DFT results

With DFT (r2SCAN), we obtain for NiIr2Ge4 (C2/m) a plasma frequency of 3.88 eV, a rms Fermi velocity of 5.54 ×10⁵ m/s, a resistivity times mean free path of 19.2 ×10⁻¹⁶ Ω m², a lowest plasma frequency of 2.79 eV, a highest plasma frequency of 5.16 eV and a resistivity times mean free path along best axis of 11.0 ×10⁻¹⁶ Ω m².